Computed values

Calculations on the Re_Ga defect in CuAu-I ordered In₀.₅Ga₀.₅As (ordered model with indium and gallium on alternate (001) planes (actual alloy mostly disordered), defect charge 0) with DFT-r2SCAN (remark: such values missed their lab check; one k-point can split like atoms by about 0.3 eV) yield an initial-state As 3d core-level binding-energy shift relative to the perfect crystal, averaged over 4 atoms 2.4 Å from the defect center of 0.00 eV.